DFT results

Q: What does DFT-HSE06 give for ordered In0.8Al0.2As0.6Sb0.4 (Cm, monoclinic) (remark: doubtful: the gap is so narrow that the bands may be inverted)?
A: The me* is 0.03 m₀.

Task: estimate the DFT-r2SCAN result for sulfur-site arsenic in ZnCu2SiS2Te2 (C2, monoclinic) (1 in every 8 substituted) (remark: doubtful).
Answer: substitution energy 1.3 eV

Q: What does DFT (LDA) give for a neutral aluminum vacancy (site 3 of 3) in Al6Ag (I4/mmm, tetragonal) (35-atom host supercell, Ag-rich regime)?
A: The defect formation enthalpy ΔHf is 0.6 eV.

Q: What does DFT-r2SCAN give for the (110) face of AuZr3C (Cmcm, orthorhombic) (slab thickness = 6.5 Å)?
A: The average DOS within approximately ±0.2 eV of the Fermi level is 0.640 states/eV per atom.